Calculated properties

| formula | space group | case | functional | remark | result |
|---|---|---|---|---|---|
| thermal ALD of NiSi2 on Si-terminated NiSi2(111) from Ni(dmap)2, then Si2Cl6, then H2 | - | doses: 10 Pa for 2 s then 100 Pa for 10 s then 100 Pa for 10 s, with 5 s purges, dmap: 1-dimethylamino-2-propoxide | a mean-field microkinetic model on optB88-vdW//rev-vdW-DF2 (worse than guessing on published processes) | this model missed its lab check; growth from the precursor alone may be false; the model has no sink for the precursor's carbon, so any that stays limits growth; some by-products' volatility is assumed; saturation is unsure, as dense layers rebuild the surface; no growth of NiSi2, with solid SiO2 favoured; that may be false, as this functional puts deposition too far uphill; not yet steady | net Ni GPC at 200 °C 0.00 atoms/nm²; net Si GPC at 200 °C 0.022 atoms/nm²; net Ni GPC at 300 °C 0.00 atoms/nm²; net Si GPC at 300 °C 0.025 atoms/nm² |
| AlN | - | H_N, charge state -1, 1 unpaired electron, off-site H resembling a vacancy-interstitial pair, free-carrier scattering neglected, directionally averaged | HSE06 (partly with r2SCAN force constants) + T-matrix and Boltzmann transport | the same calculation in r2SCAN missed its lab check on dopants that give free carriers; the defect's scattering is probably a little low; leaves out scattering by the defect's spin or reorientation; the change in the bonds probably reaches beyond the atoms calculated; from a small supercell, whose images affect the defect strongly; rough, as a distortion around the defect is nearly unstable | κL at 300 K with 1 × 10¹⁷ defects/cm³ 338 W/m·K; lattice thermal conductivity at 300 K for a defect concentration of 1 × 10¹⁸ cm⁻³ 321 W/m·K; κ_lat(300 K) at a defect concentration of 1×10¹⁹ cm⁻³ 243 W/m·K; κph (T = 300 K, N_def = 1 × 10²⁰ cm⁻³) 104 W/m·K |
| amorphous In-Ga-Zn oxide (In:Ga:Zn = 1:1:4) | - | O atom (bonded to 1 Ga and 2 Zn at 1.84 to 2.02 Å), defect-free, quenched sample 1 | DFT (r2SCAN) | such values missed their lab check; a learned potential made the glass | ¹⁷O QCC (C_Q) 3.65 MHz; quadrupolar asymmetry parameter ηQ 0.27 |
| a-ZrO2 | - | reaction Zr-O + H2 → Zr-H + H-O of one molecule with one Zr-O bond, single 2.01 Å bond picked for low TS energy, attacked Zr 7-fold coordinated by O, leaving O 2-fold coordinated by Zr, bond angle at that O 150° | transition-state theory on r2SCAN+rVV10 | not checked against measurements; a learned potential made the glass; other bonds change too; the search is unsure in glasses with a metal; the attacked bond doesn't fully break; no tunnelling or back reaction | log10 rate coefficient (s⁻¹, molecule already at the bond, 400 °C) 7.8; common logarithm of the rate per bond in s⁻¹ at sorption equilibrium with 1 bar of gas at 400 °C -0.4; log10 rate coefficient (s⁻¹, molecule already at the bond, 900 °C) 9.5; common logarithm of the rate per bond in s⁻¹ at sorption equilibrium with 1 bar of gas at 900 °C 2.5 |
| the aqueous conversion of [Hg(NH3)3(H2O)2]²⁺ (trigonal bipyramidal, singlet) to [Hg(NH3)3]²⁺ (T-shaped, singlet) | - | balanced by liquid water | ωB97M-V/SMD//B3LYP-D4 with no outer waters | not checked against measurements | change in standard Gibbs free energy at 25 °C -4.8 kJ mol⁻¹ |
| reaction [MoO2Cl2(H2O)2] (distorted octahedral, S = 0) → [MoO2Cl2(H2O)] (trigonal bipyramidal, S = 0) in water | - | mass-balanced with liquid-phase water | LC-ωPBE-D3(BJ)/SMD//B3LYP-D4 with no outer waters | not checked against measurements | change in standard Gibbs free energy at 25 °C 17.4 kJ mol⁻¹ |
| the reaction CC(O)CHC(CF3)O* → CHC(CF3)O* + CCO* on Ru(0001) | - | - | rev-vdW-DF2 | not checked against measurements | energy change of the surface reaction, each species adsorbed on its own -0.41 eV |
| polar orthorhombic HfO2 | Pca2_1, orthorhombic | As_O, Wyckoff 4a site, coordinated by 3 Hf and 1 O, mean neighbour distance 2.21 Å | hybrid DFT (HSE06) | - | nearest-neighbour distance dNN of As (neighbour: Hf), charge 0 2.42 angstrom; Δr(As) from the lattice site, q = 0 0.46 angstrom; nearest-neighbour distance dNN of As (neighbour: Hf), charge -1 2.47 angstrom; Δr(As) from the lattice site, q = -1 0.52 angstrom |
| the gas-phase reaction AlMe2Cl(OH2) → AlMe2Cl + H2O | - | - | a collision-limit estimate on PBE0-D3(BJ) | not checked against measurements | upper-limit estimate of log10(k∞ / s⁻¹) at T = 200 °C 8.2; upper-limit estimate of log10(k∞ / s⁻¹) at T = 300 °C 9.6; upper-limit estimate of log10(k∞ / s⁻¹) at T = 400 °C 10.6 |
| regular Ga-O bond near the a-HfO2/a-InGaZnO4 interface | - | 1.4 Å into the amorphous InGaZnO4 from interface 1, total charge 0, reaction: among the atoms of Ga-O + H2, a step that breaks Ga-H, Ga-H and O-H and forms Ga-H, Ga-H and O-H | r2SCAN + transition-state theory with a kT/h prefactor | one path at one site in one model; a more direct path may be much lower; not checked against measurements | log10(kf/s⁻¹) with zero-point energy correction at 125 °C 3.1; log10(kf/s⁻¹) with zero-point energy correction at 400 °C 7.4; log10 of the backward rate constant in s⁻¹, including ZPE correction, at 125 °C -1.7; log10 of the backward rate constant in s⁻¹, including ZPE correction, at 400 °C 4.5 |
| gas-phase ion-pair formation e⁻ + BMe3 → BMe2⁺ + CH3⁻ + e⁻ | - | - | r2SCAN-D4//ωB97X-D3(BJ) | not checked against measurements | 0 K thermochemical limit for the reaction 10.31 eV |
| amorphous Ga2O3 | - | O atom (bonded to 3 Ga at 1.81 to 1.94 Å) (the lower in coupling of 2 such), defect-free, melt-quenched sample 1 | HSE06 on r2SCAN geometries | such values missed their lab check; a learned potential made the glass | ¹⁷O QCC (C_Q) 4.68 MHz |
| otherwise H-terminated Si(001)-2×1 | - | band of the twist of SiH2 bonded to Ge and Si (mixed with the rock of SiH3 bonded to Si; wag of SiH2 bonded to Ge and Si; one mode per cell) at the reacting site after the step Si2H6(g) → Si2H5* + H* (at the two atoms of one dimer (bare Si and bare Ge)), 2.4 nm² surface cell | r2SCAN+rVV10 | the product may have lower forms | contribution of the assigned motion to the band 53 % |
| bare W(110) slab | - | reaction [C2H6N]* + HfCl4 → Cl* + [C2H6N]HfCl3 at a full inhibitor layer of tris(dimethylamino)(methyl)silane (bound by SiMe(NMe2)3 → SiC5H15N2* + C2H6N*; 1.3 per nm²), 1.48 nm² surface unit cell, gas-phase pressure of 10 Pa | transition-state theory on rev-vdW-DF2//r2SCAN+rVV10 | not checked against measurements; an unconfirmed saddle; with estimated vibrations | log10 of the net rate per site in s⁻¹ at 150 °C, ignoring competing reactions -17.0; log10 of the net rate per site in s⁻¹ at 250 °C, ignoring competing reactions -14.0; log10 of the net rate per site in s⁻¹ at 350 °C, ignoring competing reactions -12.0 |
| amorphous oxide with a metal composition of In:Ga:Zn = 3:1:2 | - | In atom (bonded to 6 O; 2.63 Å from the defect) at interstitial H (charge +1; as a hydroxyl; nearest metals Ga at 2.4 Å, In at 2.6 Å, In at 2.6 Å, Zn at 2.7 Å and In at 2.8 Å) | DFT (r2SCAN) | not checked against measurements; a learned potential made the glass; without the cell's charged background, about 0.2 eV higher per unit of positive charge; with the core hole its sign may differ | initial-state In 1s core-level binding energy shift relative to the In average in the defect-free film -0.24 eV; defect-induced initial-state shift in the In 1s binding energy of the same atom 0.31 eV |
| hexagonal TaSi2 | P6_222, hexagonal | no deviation from stoichiometry | r2SCAN + transition-state theory with r2SCAN vibrations | this method missed its lab check on diffusion in compounds; a lower path may exist | Arrhenius activation energy of the basal-plane mass-transport diffusion coefficient of complete formula units (not a tracer coefficient) at 300 °C 6.44 eV; common logarithm of the basal-plane net-transport diffusivity (not the tracer value) of whole formula units in cm²/s at 100 °C -86.6; common logarithm of the basal-plane net-transport diffusivity (not the tracer value) of whole formula units in cm²/s at 300 °C -56.3; common logarithm of the basal-plane net-transport diffusivity (not the tracer value) of whole formula units in cm²/s at 400 °C -47.9; in-plane (basal) D0 of the net-transport diffusivity of complete formula units, not tracer 2 cm²/s; diffusional activation volume, net transport of stoichiometric formula units rather than tracer, in-plane (basal) 1.23 atomic volumes |
| fivefold site of GaF3(01-12) | - | reaction Ga(PMe3)* + 3 F* → Ga vacancy + GaF3(PMe3)(g) at a top Ga atom (originally bonded to 5 F), 2.01 nm² supercell | HSE06-D3(BJ)//r2SCAN+rVV10 | not checked against measurements | energy required for desorption of the etch product 4.98 eV |
| TiO2 in the anatase structure with 1 interstitial Be accompanying 1 Be-for-Ti substitution per 8 formula units | - | lowest-energy configuration found, zero stress, space group P1 | r2SCAN+rVV10 | not checked against measurements | average bond length at the Ti sites 1.943 angstrom; minimum bond length around Ti 1.800 angstrom; effective coordination number (ECoN) of Ti 5.8; maximum displacement d_max of Ti from its ideal site 0.16 angstrom; average bond length at the Be sites 1.552 angstrom; minimum bond length around Be 1.521 angstrom |
| a single Rh adatom at a B step (with a triangular microfacet), with Co in every second site of its edge, of Rh(111) | - | - | transition-state theory on r2SCAN+rVV10 with PBEsol's prefactor | this method missed its lab check on barriers; the added element's arrangement is assumed | hop frequency per pathway along the bottom of the step at 25 °C 71 s⁻¹; hop frequency per pathway along the bottom of the step at 100 °C 8200 s⁻¹; hop frequency per pathway along the bottom of the step at 250 °C 1.8e+06 s⁻¹; hop frequency per pathway along the bottom of the step at 400 °C 3.7e+07 s⁻¹ |
| the reaction CH2CH* → CH2C* + H* on Al-terminated RuAl(100) | - | - | rev-vdW-DF2 | this method missed its lab check | Ea from the adsorbed reactant 0.97 eV |
| the reaction Ti(CH3)Cl2* → Ti(CH3)Cl* + Cl* on Si-terminated C54-TiSi2(111) | - | - | optB88-vdW//rev-vdW-DF2 | the same calculation in rev-vdW-DF2 missed its lab check; a pose that displaces a surface atom is lower | Ea from the adsorbed reactant 0.24 eV |
| bare Pt(111) slab | - | HfCl4 adsorbed on a full inhibitor layer of acetic acid (bound by AcOH → C2H3O2* + ½ H2; 7.2 per nm²), surface cell area 1.67 nm² | transition-state theory on optB88-vdW//r2SCAN+rVV10 | not checked against measurements; with estimated vibrations | log10 k_des (k_des in s⁻¹) for desorption of the intact molecule at 150 °C 12.7 |
| non-crystalline SiO2 with 4.1 surface OH groups per square nanometer | - | Mo(CO)6 adsorbed on a full inhibitor layer of butyltrihydroxysilane (bound by Si(nBu)(OH)3 + H* → SiC4H11O2* + H2O; 2.8 per nm²), surface cell area 1.45 nm² | HSE06-D3(BJ)//r2SCAN+rVV10 | not checked against measurements; one patch of a glass that a learned potential made; the slab has a lower form | molecular adsorption energy (negative if bound) -0.71 eV |
| Si3Ge (P-4m2) doped with boron to 7.5×10²⁰ cm⁻³ (2.08% of the silicon sites) | - | ordered alloy, periodic array of neutral dopants, site beside 4 Si, at the undoped r2SCAN lattice, site symmetry -42m, no spin-orbit coupling | HSE06 on r2SCAN geometries | not checked against measurements | calculated undoped band-gap energy Eg0 0.908 eV |
| dipolar dissociation (DD) channel e⁻ + Zn(CF3)2 → [CF3]⁻ + [Zn(CF3)]⁺ + e⁻ (gas phase) | - | - | ωB97M-V//ωB97X-D3(BJ) | not checked against measurements | 0 K thermochemical limit for the reaction 9.47 eV |
| O-vacancy defect in a-In-Ga-Zn-O of metal composition In:Ga:Zn = 1:4:1 (atomic) | - | 174-atom supercell, sample 3 | hybrid DFT (HSE06) | a learned potential made the glass; not checked against measurements | minimax barrier for long-range diffusion starting at the lowest-energy site, charge state +2 1.45 eV |
| amorphous Al2O3 with 7.2 F per nm² | - | O atom (bonded to C) of intact adsorbed CO, coverage 0.90 per nm² | r2SCAN on r2SCAN+rVV10 geometries | one small patch, and a learned potential made the glass; the surface is metastable, as it has a lower form | Q_Bader of O (ground state) -1.07 e |
| C2H5(ads) → CH3CH(ads) + H(ads) on Si-terminated Mo3Si(110) | - | - | RPBE//rev-vdW-DF2 | - | Ea from the adsorbed reactant 1.03 eV |
| gas-phase dissociative ionization e⁻ + MoO2(Me-amd)2 → MoO(Me-amd)2⁺ + O + 2 e⁻ | - | Me-amd: N,N'-dimethylacetamidinato | PBE0-D3(BJ)//ωB97X-D3(BJ) | not checked against measurements | 0 K thermochemical limit for the reaction 10.43 eV |
| wurtzite CdSe | - | Sn_Cd | r2SCAN+rVV10 | this charge state isn't settled | Bader charge of the Sn atom in charge state +2 1.35 e; Bader charge of the Sn atom in charge state 0 0.94 e |
| amorphous oxide with a metal composition of In:Ga:Zn = 4:2:3 | - | O atom (neighbours Zn at 1.98 Å (which has 4 O), Zn at 2.03 Å (4 O), In at 2.15 Å (5 O), In at 2.28 Å (4 O); 2.82 Å from the defect) at an O vacancy (charge 0; the missing O was bonded to 2 In and 2 Zn; nearest metals In at 2.1 Å, Zn at 2.1 Å, Zn at 2.6 Å, In at 3.2 Å and In at 3.5 Å) | LAK with a full core hole on r2SCAN geometries | such values missed their lab check; a learned potential made the glass; it may ionize in a larger cell; includes a lasting rearrangement of the glass | defect-induced shift of the same atom's O K-edge onset -0.30 eV; O K-edge NEXAFS centroid shift referenced to the same atom without the defect -0.16 eV |
| Hf-substituted wurtzite AlN (cation-site fraction 6.25%) with compensating cation vacancies (cation-site fraction 2.08%) | - | (0001)-oriented film at +3% biaxial strain, single Al44Hf3N48 special quasirandom structure | DFT (r2SCAN) | not checked against measurements | stiffened longitudinal acoustic velocity along c 8.95 km s⁻¹ |